Computed values

zero-bias junction of FE Hf$_{0.5}$Zr$_{0.5}$O$_{2}$(001) (Pca2_1) with Zr-terminated ZrB$_{2}$(0001) on both sides, 8 cation layers, ordered cation arrangement, AlB$_{2}$-type ZrB$_{2}$ pseudomorphic to the film, single ferroelectric domain, abrupt junctions, P relative to centrosymmetric cubic fluorite by PBEsol on r2SCAN+rVV10 geometries (remark: the same calculation in HSE06 missed its lab check; the film became distorted at an interface) -> n-type Schottky barrier with polarisation pointing away from the interface 0.76 eV, Schottky barrier for electrons Φ$_{Bn}$ (P toward the contact) 0.41 eV, hole barrier height for polarization directed away from the interface 3.27 eV, hole barrier height for polarization directed toward the interface 3.61 eV